Calculated properties

the decomposition of surface-bound CHC(CF3)(O)O to surface-bound CHC(CF3)O and oxygen adatom on Ir(100) was studied in optB88-vdW//rev-vdW-DF2 (remark: the same calculation in rev-vdW-DF2 missed its lab check; the barrier may be too low, as DFT didn't follow the whole path), where its activation barrier relative to the adsorbed reactant equals 0.12 eV.